With r²SCAN, we obtain for a-ZrHfON (30.9 at.% Zr, 3.4 at.% Hf, 59.8 at.% O and 5.9 at.% N) (remark: a learned potential made the glass) a zero-frequency dielectric constant of 23.163.
With r²SCAN, we obtain for Fe–W–Nb–P metallic glass (59 at.% Fe, 11 at.% W, 7 at.% Nb and 23 at.% P) (remark: a learned potential made the glass) a ρ of 8.72 g/cm3.
With r²SCAN+rVV10, we obtain for amorphous Ga9Se91 (remark: a learned potential made the glass; this method failed its lab check; its conductivities tend to be low) a κAF(300 K) of 0.139 W m-1 K-1 and a thermal diffusivity D at room temperature of 0.106 mm²/s.
Calculations on Fe–Co–B metallic glass (66 at.% Fe, 22 at.% Co and 12 at.% B) with r²SCAN (remark: a learned potential made the glass; some cells are partly ordered; this method failed its lab check) yield a vibrational thermal conductivity at room temperature of 0.97 W m-1 K-1.
With r²SCAN, we obtain for Zr–Ta–Cu metallic glass (71 at.% Zr, 19 at.% Ta and 10 at.% Cu) (remark: a learned potential made the glass; some cells are partly ordered; this method failed its lab check) a total thermal conductivity at 600 K of 10.8 W m-1 K-1.
With r²SCAN, we obtain for amorphous Ca70Zr20Mg5P5 (remark: a learned potential made the glass; the alloy has partly unmixed) a harmonic phonon specific heat at 100 K of 0.382 J/g·K, a harmonic phonon specific heat at 150 K of 0.442 J/g·K, a harmonic phonon specific heat at 200 K of 0.469 J/g·K, a harmonic phonon specific heat at 250 K of 0.482 J/g·K, a harmonic phonon specific heat at room temperature of 0.490 J/g·K and a harmonic phonon specific heat at 400 K of 0.497 J/g·K.
With r²SCAN, we obtain for a-SiScON (32.8 at.% Si, 1.7 at.% Sc, 60.3 at.% O and 5.2 at.% N) (remark: a learned potential made the glass) an energy of formation (E_form) of -2.741 eV per atom.
Calculations on amorphous silicon aluminum oxide (Al/(Si+Al) = 0.23) with r²SCAN+rVV10 (remark: a learned potential made the glass; the cells have voids; this method failed its lab check; its conductivities tend to be low) yield an Allen-Feldman thermal conductivity at 600 K of 1.14 W m-1 K-1.
With r²SCAN, we obtain for Cu–La metallic glass (51 at.% Cu and 49 at.% La) (remark: a learned potential made the glass; this method failed its lab check) a total thermal conductivity at 600 K of 10.7 W m-1 K-1.
With r²SCAN, we obtain for amorphous Ni45P23Si18Cu14 (remark: a learned potential made the glass; this method failed its lab check) a total thermal conductivity at room temperature of 4.63 W m-1 K-1, an electronic thermal conductivity at room temperature of 3.99 W m-1 K-1 and a vibrational thermal conductivity at room temperature of 0.63 W m-1 K-1.
Calculations on amorphous aluminum silicon yttrium lanthanum oxide (Si/(Al+Si+Y+La) = 0.2, Y/(Al+Si+Y+La) = 0.15, La/(Al+Si+Y+La) = 0.14) with r²SCAN+rVV10 (remark: a learned potential made the glass) yield a ρ of 3.90 g/cm3.
Calculations on amorphous Al55Hf18La16Ti11 oxide with r²SCAN+rVV10 (remark: a learned potential made the glass; this method failed its lab check; its conductivities tend to be low) yield an Allen-Feldman thermal conductivity at 100 K of 0.396 W m-1 K-1, an Allen-Feldman thermal conductivity at 150 K of 0.592 W m-1 K-1, an Allen-Feldman thermal conductivity at 200 K of 0.744 W m-1 K-1, an Allen-Feldman thermal conductivity at 250 K of 0.857 W m-1 K-1, an Allen-Feldman thermal conductivity at 400 K of 1.04 W m-1 K-1 and an Allen-Feldman thermal conductivity at 500 K of 1.11 W m-1 K-1.
Calculations on a-SiBON (21.5 at.% Si, 16.3 at.% B, 51.6 at.% O and 10.6 at.% N) with r²SCAN+rVV10 (remark: a learned potential made the glass) yield an ε∞ of 2.32 and a zero-frequency dielectric constant of 4.00.
Calculations on amorphous Zr29Pb23Bi17Te31 oxide with r²SCAN+rVV10 (remark: a learned potential made the glass) yield a ρ of 6.510 g/cm3, a Young's modulus E of 49.018 GPa, an average coordination number of the cations of 5.093, an average nearest-neighbor bond length of 2.205 angstrom and a formation energy relative to the pure elements of -1.987 eV per atom.
Calculations on a-Sb–S (43 at.% Sb and 57 at.% S) with r²SCAN+rVV10 (remark: a learned potential made the glass) yield a harmonic phonon specific heat at 500 K of 0.344 J/g·K and a harmonic phonon specific heat at 600 K of 0.347 J/g·K.
With r²SCAN+rVV10, we obtain for a-SiBON (36.1 at.% Si, 5.9 at.% B, 12.2 at.% O and 45.9 at.% N) (remark: a learned potential made the glass) a speed of sound (longitudinal) of 9.48 km s⁻¹ and a S-wave velocity of 5.45 km s⁻¹.
Calculations on a-Sb–P–Se (40 at.% Sb, 9 at.% P and 51 at.% Se) with r²SCAN+rVV10 (remark: a learned potential made the glass; this method failed its lab check; its conductivities tend to be low) yield an Allen-Feldman thermal conductivity at 600 K of 0.177 W m-1 K-1.
Calculations on amorphous tantalum silicon oxide (Si/(Ta+Si) = 0.1) with r²SCAN+rVV10 (remark: a learned potential made the glass) yield an ε∞ of 4.07 and a zero-frequency dielectric constant of 17.3.
With r²SCAN, we obtain for a vanadium-for-Zr substitution in a-ZrSiO (atomic ratio Zr:Si:O = 16.7:16.7:66.7) (mean over sites, Fermi level at the valence band's top, against bcc V and ω-Zr) (remark: the same calculation in HSE06 failed its lab check; a learned potential made the glass) an E_f (q = +1) of 2.14 eV, an E_f (q = 0) of 3.68 eV, an E_f (q = -1) of 6.37 eV and an E_f (q = -2) of 10.51 eV.
With r²SCAN+rVV10, we obtain for amorphous Nb67Ti33 oxide (remark: a learned potential made the glass) a ρ of 4.258 g/cm3, a Young's modulus E of 80.097 GPa, an average coordination number of the cations of 5.553, an average nearest-neighbor bond length of 1.946 angstrom and a formation energy relative to the pure elements of -2.972 eV per atom.
Calculations on amorphous Si68Al18Ca14 oxynitride with 25% N with r²SCAN+rVV10 (remark: a learned potential made the glass) yield a harmonic phonon specific heat at 500 K of 0.952 J/g·K and a harmonic phonon specific heat at 600 K of 1.01 J/g·K.
Calculations on amorphous Si36H32N32 at 2.284 g/cm³ with r²SCAN+rVV10 (remark: a learned potential made the glass) yield a Young's modulus E of 115.898 GPa, an average nearest-neighbor bond length of 1.789 angstrom, a formation energy relative to the pure elements of -0.588 eV per atom and a pressure of 0.609 GPa.
Calculations on a-As–Te–Se (22 at.% As, 66 at.% Te and 12 at.% Se) with r²SCAN+rVV10 (remark: a learned potential made the glass; this method failed its lab check; its conductivities tend to be low) yield an Allen-Feldman thermal conductivity at 600 K of 0.139 W m-1 K-1.
With r²SCAN, we obtain for a Ba-for-In substitution (Ba_In) in a-InGaZnO (atomic ratio In:Ga:Zn:O = 14.3:14.3:14.3:57.1) (mean over sites, Fermi level at the valence band's top, against bcc Ba and tetragonal In) (remark: the same calculation in HSE06 failed its lab check; a learned potential made the glass) an E_f (q = 0) of -0.21 eV and an E_f (q = -1) of 0.12 eV.